Simulation summary

At the RPBE on r2SCAN geometries level, Au solute in dititanium nitride (Ti₂N) in P4₂/mnm (rich limits from the elemental reference phases or the onset of spontaneous vacancy formation, neglecting secondary compound phases) (remark: the same calculation in r2SCAN missed its lab check; this route is in doubt) shows an equilibrium E_a for Ti-vacancy-assisted diffusion from the ground-state site, Ti-rich of 4.29 eV and an activation energy for Ti-vacancy-mediated diffusion at equilibrium under N-rich conditions, referenced to the most stable site of 2.50 eV.